Calculated properties

We ran rev-vdW-DF2 on the surface step Cu(acac)2* → Cu(acac)* + acac* on a θ-CuAl2(001) slab with Al termination carrying 3.8 preadsorbed CH3 per nm² (1.83 nm² cell, acac: acetylacetonate) (remark: the surface itself rearranges; the search may have missed a lower arrangement of the layer) and found that its Cu–O distance in the transition state, breaking bond is 3.41 angstrom, its imaginary frequency of the transition state (magnitude, rigid slab) is 46 1/cm and its ΔE_ZPE‡ for the forward reaction is -0.01 eV.